Simulation summary

PBEsol run on CuAu-type In₀.₅Ga₀.₅As, point defect Heᵢ, ordered alloy, lowest-energy configuration along the migration path (remark: a rival form or path lies close; not checked against measurements) finished: Ω_rel at q = 0 = 4.0 Å³
ωB97M-V//ωB97X-D3(BJ) run on gas-phase dissociative ionization e⁻ + Mg(EtCp)F → Mg(EtCp)⁺ + F + 2 e⁻ (remark: not checked against measurements) finished: 0 K thermochemical threshold energy = 12.43 eV
HSE06//r2SCAN+rVV10 run on Ge(110) with 1 ML on-top H (one per top Ge) and 26.5 O/nm² adsorbed, 1.36 nm² surface cell (remark: a rebuilt layer, which a real surface needn't reach; r2SCAN+rVV10 missed its lab check on level shifts) finished: ΔE_vac vs. the unmodified surface (referenced to the potential deep in the slab) = 1.65 eV
r2SCAN run on monoclinic zirconia (P2₁/c, #14), Ga_Zr-Ga_Zr associate, charge -2, atom: Ga with 5 O at 1.92 to 2.06 Å, part of the defect finished: ground-state Bader charge of Ga = 1.97 e
LAK on r2SCAN geometries run on amorphous InGaO_x (In/Ga = 1/1), O atom (bonded to 3 In; 2.45 Å from the defect) at an O vacancy holding two H (charge +2; as one H on metal and a hydroxyl; the missing O was bonded to 2 In and 2 Ga; nearest metals Ga at 2.0 Å, In at 2.3 Å, Ga at 2.3 Å, In at 3.0 Å and In at 3.3 Å) (remark: such values missed their lab check; a learned potential made the glass) finished: ¹⁷O NMR quadrupolar coupling parameter C_Q = 3.82 MHz
r2SCAN-D4/SMD//B3LYP-D4 run on splitting of the silicon–nitrogen bond of SiF₂-NH in the SiF₂NH(SiH₂NH) ring, a molecular model of silicon nitride, through H₃O⁺-mediated acid hydrolysis in water, 3 extra explicit H2O, [etchant] = 1 M, direct route, no adduct (remark: this method missed its lab check; rough, as its top isn't a saddle; ωB97M-V's Si-N barriers are far below those from measured etch rates) finished: Gibbs free energy barrier at 25 °C (largest rise from the reactants or any preceding minimum) = 41.0 kJ mol⁻¹, log10 of the per-bond transition state theory rate in s⁻¹ at 25 °C in 1 M etchant = 5.6
HSE06 run on BN (boron nitride) (F4̄3m, #216), point defect Vac_B, spin magnetic moments of 2 and 1 μB in charge states -1 and -2, respectively finished: generalized coordinate change ΔQ, charge states -1/-2 = 0.53 amu^½ Å, largest shift in atomic position between the relaxed -1 and -2 charge states = 0.05 angstrom
r2SCAN run on Bi (R-3m), cleavage on the (10-11) plane, A7 structure, cut between atomic planes 2.01 Å apart finished: energy per unit area to pull the two half-crystals rigidly apart by 0.15 Å = 0.021 J/m2, energy per unit area to pull the two half-crystals rigidly apart by 0.3 Å = 0.077 J/m2, energy per unit area to pull the two half-crystals rigidly apart by 0.45 Å = 0.156 J/m2, energy per unit area to pull the two half-crystals rigidly apart by 0.6 Å = 0.251 J/m2, energy per unit area to pull the two half-crystals rigidly apart by 0.8 Å = 0.385 J/m2, energy per unit area to pull the two half-crystals rigidly apart by 1.05 Å = 0.551 J/m2
r2SCAN+rVV10//rev-vdW-DF2 run on reaction [CH3][N]1[SiH]2[N]([CH3])[C]12[CH3]* → cyclo[C(CH3)N(CH3)SiHN(CH3)]* on Ni/Si-terminated NiSi(010) (axes b < a < c) (remark: the same calculation in rev-vdW-DF2 missed its lab check; a pose with a barely broken bond is lower; it probably has a faster way to split; an earlier saddle may be higher; further bonds break past the saddle; the top lies below the separated reactants or products) finished: reaction barrier measured from the adsorbed reactant = -0.05 eV
PBEsol on HSE06 geometries run on Al2O3 on Ga-terminated GaAs(001), Ga dangling bond (backed by two As and one O) (charge 0; spin moment 1 μB; 0.5 Å into the GaAs from the interface; nearest its centre are Ga at 0.0 Å, O at 1.9 Å and As at 2.5 Å) in a stack (remark: atoms' shifts narrowly missed their lab check; one small model of the interface) finished: defect-induced initial-state Ga 2p core-level shift for one atom 0.0 Å from the defect center = -0.03 eV, defect-induced initial-state O 1s core-level shift for one atom 1.9 Å from the defect center = -0.01 eV, average initial-state As 3d BE shift due to the defect for 2 atoms 2.5 Å from its center = 0.04 eV, defect-induced initial-state Al 2p core-level shift for one atom 3.1 Å from the defect center = 0.00 eV, defect-induced ΔEB(O 1s) (initial state, one atom 3.5 Å from the defect center, lower of 2 distinct values there) = 0.01 eV, initial-state contribution to the defect-induced O 1s binding-energy shift ΔEB of an individual atom 3.5 Å from the defect center (algebraically higher of 2 distinct shifts at that distance) = 0.08 eV
r2SCAN on HSE06 geometries run on HfSiO4 (I41/amd), Ti on Hf's site next to interstitial H, charge 0, spin 1/2, about C1 symmetry finished: spin population summed over all H atoms = 0.01 electrons, spin population summed over all Hf atoms = 0.00 electrons, spin population summed over all O atoms = 0.06 electrons, spin population summed over all Si atoms = 0.01 electrons, spin population summed over all Ti atoms = 0.92 electrons
PBEsol on HSE06 geometries run on alpha-alumina, N_O-Hf_Al associate, charge -1, spin 1/2, about C1 symmetry, nucleus: Hf with 1 N at 2.05 Å and 5 O at 2.06 to 2.21 Å, part of the defect and with the most spin (remark: hardly checked against measurements for such a metal; the orbital term is left out, and may be large; the isotropic part lacks core polarization) finished: ¹⁷⁷Hf Fermi contact hyperfine interaction = 10.6 MHz, dipolar ¹⁷⁷Hf hyperfine coupling constant T (A∥ = a_iso + 2T) = -16.9 MHz